## Pt5Pd (space group Cmmm, no. 65)
HSE06 results
density of states within about 0.2 eV of the Fermi energy: 1.227 states/eV per atom

## Sc2AgZn (space group P4/mmm)
AM05 results
density of states within about 0.2 eV of the Fermi energy: 0.851 states/eV per atom
average electron speed at the Fermi level: 2.599 10⁵ m/s